Computed values

interstitial-type O defect near the boundary of a SiO2 layer on Si3N4, distance to interface 1 = 5.5 Å, in a-SiO2, CN(Si) = 2 at q = 0, CN(Si) = 2 at q = -2 / HISS (remark: one site in one model; a metastable level in HSE06; the defect moves or rebonds away from this site; the same calculation in HSE06 missed its lab check) / thermodynamic charge-state transition energy (0/-1) measured from the valence band top of amorphous Si3N4: 2.06 eV